Calculated properties

[HSE06-D3(BJ)//r2SCAN+rVV10 with a ωB97M-V cluster correction] Si(100)-(2×1), with one Br on each dimer atom, etch step (*Si)2(*SiBr)SiBr + Br(g) → (*Si)2SiBr2 + *SiBr• (Br• breaking the Si-Si dimer bond), 1.18 nm² cell (remark: not checked against measurements; without the halogen atom's spin-orbit coupling): adsorption energy E_ads prior to reaction, with negative values for exothermic adsorption = -0.25 eV